Simulation summary

## LaTaO4 in P-4m2, no. 115
rSCAN results
CBM effective mass: 0.85 m0

## Hf2TiO6 in I4/mmm, no. 139, at 4 gigapascals
GLLB-SC results
CBM effective mass: 2.31 m0

## Pb2ZrSnO6 in P4mm, no. 99, with the lattice vectors of Pb2ZrTiO6
PBEsol results
CBM effective mass: 0.35 m0

## MgCd2Zn3O6 in Cm, no. 8
LDA results
CBM effective mass: 0.11 m0